Formula, Case, Method, Remark, Result
Si3Ge (P-4m2) with P on 0.521% of the Si sites (1.9×10²⁰ cm⁻³), "ordered alloy, periodic array of neutral dopants, site beside 4 Si, at the undoped r2SCAN lattice, site symmetry -42m, no spin-orbit coupling", LAK on r²SCAN geometries, "the same calculation in HSE06 missed its lab check; another form is close in energy, and other methods may prefer it; the sampled k-points may miss some valleys", "Fermi energy E_F above the valence-band maximum (VBM) 1.121 eV; m*_e,opt 0.445 m_0; bare free-carrier plasmon energy 0.764 eV"
"hydroxylated (-111) surface of monoclinic HfO2, bearing 2.3 terminal and 2.3 bridging OH groups per square nanometre", "reaction O-H* + Sn(NMe2)4 → O-Sn(NMe2)3* + HNMe2 (first ligand exchange), surface supercell of 1.31 nm²", HSE06-D3(BJ)//r²SCAN+rVV10, "r2SCAN+rVV10 missed its lab check on barriers; the path ends above the lowest product, and the step's own rise may be far lower", "overall reaction barrier, maximum energy rise from any state to a subsequent state, including product desorption 0.65 eV"
the reaction cyclo[CH2CH2CH2CH2CH]* → cyclo[CH2CH2CH2CHCH]* + H* on Al-terminated NiAl(100), -, rev-vdW-DF2, -, TS C···H distance (bond cleavage) 1.97 angstrom; TS imaginary mode frequency with a frozen slab (absolute value) 332 1/cm; Bader charge on the adsorbate in the transition state (net) -0.89 e; ZPE correction to the forward barrier -0.14 eV
hydroxylated m-ZrO2(-111) at a bridging OH coverage of 4.5 nm⁻², "C atom (bonded to H, 2 C and Hf; C-C 1.46 Å, C-Hf 2.42 Å) of intact adsorbed HfCp2Cl2, coverage = 0.75/nm2", PBEsol ΔSCF on r²SCAN+rVV10 geometries, "its lab check passed, but had no case like this; partly dissociated, with a bond stretched by over 18%; at best metastable, as a reacted form is lower; a bond of the surface opens", "E_B(C 1s) (adsorbate-free surface E_vac = 0, calibrated to one experimental line) 288.25 eV"